Compound & Space group & System & Theory & Remark & Result \\
\hline
NiCl$_{2}$(10$\bar{1}$4) carrying one additional NiCl$_{2}$ formula unit & - & added Ni atom (originally bonded to 4 Cl) carrying 1 I (the surface has 1 Cl fewer), surface area of 1.44 nm² per cell & r2SCAN+rVV10 & a lower magnetic state may exist & Bader charge of the Ni atom 0.93 e; outward displacement of the Ni atom 0.03 Å; length of the Ni atom's shortest bond to the surface 2.24 Å; number of the Ni atom's remaining bonds to the surface 3 \\
cadmium telluride & - & substitutional Cu on the Cd site, spin-polarized, total moment 1 μB at charge state 0 and 0 μB at charge state -1 & HSE06 hybrid DFT & - & mass-weighted displacement ΔQ between the charge states (0/-1) 2.90 amu^½ Å; largest displacement of an atom between the charge states (0/-1) 0.08 Å \\
hexagonal niobium nitride & P$\bar{6}$m2 & dissolved Na, chemical potentials bounded by the elemental phases or spontaneous vacancy formation, competing compounds not considered & RPBE on r2SCAN geometries & not checked against measurements; a structure wasn't relaxed in its final electronic state & equilibrium activation energy of diffusion as an interstitial, from its most stable site (Nb-rich) 8.48 eV; equilibrium activation energy of diffusion as an interstitial, from its most stable site (N-rich) 10.39 eV \\
the product complex of the gas-phase ligand exchange Rh(Me-amd)(CO)2 + GeH4 → RhH(CO)2 + GeH3N(C(CH3)(NCH3))(CH3) & - & singlet; Me-amd: N,N'-dimethylacetamidinate & PW6B95-D3(BJ)//ωB97X-D3(BJ) & not checked against measurements & enthalpy at 298 K relative to the separated reactants -1.0 kJ/mol \\